An In atom (neighbours O at 2.02, 2.11, 2.11, 2.18 and 2.34 Å; nearest metal Ga at 2.90 Å; 2.34 Å from the defect) at an O vacancy (charge +1; the missing O was bonded to 3 In and 1 Zn; nearest metals Zn at 1.8 Å, In at 2.0 Å, In at 2.3 Å, In at 2.5 Å and Ga at 3.6 Å) in amorphous form of InGaZnO4 was studied in HSE06 on r2SCAN geometries (remark: a learned potential made the glass; this form is never the stable one in HSE06), where its local s spin magnetization inside the PAW sphere equals 0.011 electrons, its p component of the local spin magnetization in the PAW sphere equals 0.011 electrons and its spin-up minus spin-down d occupation in the atom's PAW sphere equals 0.005 electrons.